Computed values

[DFT-r2SCAN] HfAgAu2 (space group Pmmn): formation energy per atom = -0.40 eV/atom
[DFT-r2SCAN] Sr5VN5 (space group Pbcm): CBM effective mass = 0.57 m_e
[r2SCAN+U] Ca2FeReO6 (space group P21/c): B/G ratio = 2.20, longitudinal wave velocity = 6.29 km/s, sound velocity vT (shear mode) = 3.35 km/s, mean acoustic wave velocity = 3.74 km/s, ΘD = 491 K, minimal lattice thermal conductivity (k_min) = 1.4 W/(m K)
[r2SCAN+rVV10] ordered CdSnSb0.5As1.5 (space group C2): elastic constant C11 = 85.1 GPa, elastic constant C12 = 43.6 GPa, elastic constant C13 = 32.9 GPa, elastic constant C22 = 73.3 GPa, elastic constant C23 = 43.9 GPa, elastic constant C33 = 86.2 GPa
[DFT-r2SCAN] GaLiGeO4 (space group R-3): lithium electric field gradient (Vzz) = 0.125 ×10²¹ V/m², Li-site field-gradient asymmetry parameter = 0.57, modulus of the lithium nuclear quadrupole coupling e²Qq/h = 0.121 MHz, highest zero-field quadrupole resonance frequency of the Li nuclei = 0.064 MHz, gallium electric field gradient (Vzz) = -5.31 ×10²¹ V/m², Ga-site field-gradient asymmetry parameter = 0.83
[DFT-HSE06] H3O9NdS2 (space group P21/c) (remark: 4f levels left out): computed energy band gap = 7.56 eV
[r2SCAN shifted to the HSE06 gap + spin-orbit coupling] BiRb2Cs (space group Fm-3m): direct contribution to the absorption coefficient at 589 nm = 27 per μm, ideal solar cell efficiency η (thickness L = 0.5 μm, direct absorption) = 14.7 %
[r2SCAN+U] PaCr2ZnO8 (space group F222): hole effective mass along a = 1.6 m_e, c-axis hole effective mass = 19 m_e
[DFT-r2SCAN] Ti2ZnSrO6 (space group C2/c): formation energy per atom = -2.99 eV/atom
[r2SCAN+rVV10] C22H26Cd2N8O18 (space group P-1): 2p-projected electron count per N site in the occupied bands = 2.9, occupied N 2p band centre relative to the VBM = -4.77 eV, 1s-projected electron count per H site in the occupied bands = 0.5, occupied H 1s band centre relative to the VBM = -5.97 eV
[r2SCAN + spin-orbit coupling] ZnBiO3 (space group P-1): SOC-induced valence-band spin splitting = 0.00 meV, valence-band spin-splitting coefficient α = 0.00 eV Å, spin splitting ΔCB = 0.00 meV, coefficient α of the linear-in-k spin splitting in the conduction band = 0.00 eV Å
[r2SCAN + spin-orbit coupling] C7H13Cl2N3O2 (space group P21): SOC-induced valence-band spin splitting = 1 meV, spin splitting ΔCB = 0.00 meV